Simulation summary

## Sc2SnI2 [R-3m]
Boltzmann equation in r²SCAN+rVV10 results
mean phonon Γ/ω (r2SCAN, 300 K): 1.5 %

## CsTbZnO$_{3}$ [Cmcm, No. 63]
Boltzmann equation in r²SCAN results
mean phonon Γ/ω (r2SCAN, 300 K): 9.6 %

## Dy2Ti2O7 [Fd-3m]
Boltzmann equation in r²SCAN results
mean phonon Γ/ω (r2SCAN, 300 K): 20.3 %

## ordered Hg$_{0.8}$Cd$_{0.2}$Se [I$\bar{4}$m2, No. 119]
Boltzmann equation in r²SCAN results
mean phonon Γ/ω (r2SCAN, 300 K): 9.8 %

## Fe2Al4O9 [P-3c1], temperature: 300
Boltzmann equation in r²SCAN results
mean phonon Γ/ω (r2SCAN, 300 K): 1.3 %
relative coherence contribution to the lattice thermal conductivity at 300 K (r2SCAN): 5.96 %

## Y$_{2}$CTe [R$\bar{3}$m, No. 166], temperature: 300
Boltzmann equation in r²SCAN results
mean phonon Γ/ω (r2SCAN, 300 K): 2.4 %
relative coherence contribution to the lattice thermal conductivity at 300 K (BTE, r2SCAN): 2.00 %

## Cs$_{6}$BaCl$_{8}$ [Fm$\bar{3}$m, No. 225]
Boltzmann equation in r²SCAN results
mean phonon Γ/ω (r2SCAN, 300 K): 10.7 %

## vacancy-ordered double perovskite Rb$_{2}$SnCl$_{6}$
Boltzmann equation in r²SCAN results
mean phonon Γ/ω (r2SCAN, 300 K): 16.3 %

## Ca$_{4}$ZnO$_{5}$ [C2/m, No. 12], temperature: 300
Boltzmann equation in r²SCAN results
mean phonon Γ/ω (r2SCAN, 300 K): 21.7 %

## LiLuO$_{2}$ [I4$_{1}$/amd, No. 141]
Boltzmann equation in r²SCAN results
mean phonon Γ/ω (r2SCAN, 300 K): 21.4 %

## rutile TiO2 [P42/mnm]
Boltzmann equation in r²SCAN results
mean phonon Γ/ω (r2SCAN, 300 K): 19.4 %

## Ag$_{2}$SiS$_{3}$ [P2$_{1}$/c, No. 14]
Boltzmann equation in r²SCAN results
mean phonon Γ/ω (r2SCAN, 300 K): 16.6 %

## Ag$_{2}$GeTe$_{2}$Se [Cmc2$_{1}$, No. 36]
Boltzmann equation in r²SCAN results
mean phonon Γ/ω (r2SCAN, 300 K): 8.3 %

## HgTe [F$\bar{4}$3m, No. 216]
Boltzmann equation in r²SCAN results
mean phonon Γ/ω (r2SCAN, 300 K): 8.2 %

## Sn$_{3}$Se$_{4}$ [R$\bar{3}$m, No. 166]
Boltzmann equation in r²SCAN+rVV10 results
mean phonon Γ/ω (r2SCAN, 300 K): 2.3 %

## LiLaTe2 [R-3m]
Boltzmann equation in r²SCAN results
mean phonon Γ/ω (r2SCAN, 300 K): 39.9 %

## HgRuO$_{4}$ [P2/c, No. 13]
Boltzmann equation in r²SCAN+rVV10 results
mean phonon Γ/ω (r2SCAN, 300 K): 2.6 %

## GdVO4 [I41/amd]
Boltzmann equation in r²SCAN results
mean phonon Γ/ω (r2SCAN, 300 K): 2.0 %

## KI$_{3}$ [Pnma, No. 62]
Boltzmann equation in r²SCAN results
mean phonon Γ/ω (r2SCAN, 300 K): 14.8 %

## stannite-type Cu$_{2}$FeSnSe$_{4}$
Boltzmann equation in r²SCAN results
mean phonon Γ/ω (r2SCAN, 300 K): 2.2 %

## Mn3PdS6 [C2/m], temperature: 300
Boltzmann equation in r²SCAN results
mean phonon Γ/ω (r2SCAN, 300 K): 5.1 %
relative coherence contribution to the lattice thermal conductivity at 300 K (r2SCAN): 14.21 %

## Sc2MnH6 [Fm-3m]
Boltzmann equation in r²SCAN results
mean phonon Γ/ω (r2SCAN, 300 K): 2.5 %

## BaAg$_{2}$SnSe$_{4}$ [Ama2, No. 40]
Boltzmann equation in r²SCAN results
mean phonon Γ/ω (r2SCAN, 300 K): 15.2 %

## CaLaAgF6 [P3]
Boltzmann equation in r²SCAN results
mean phonon Γ/ω (r2SCAN, 300 K): 12.7 %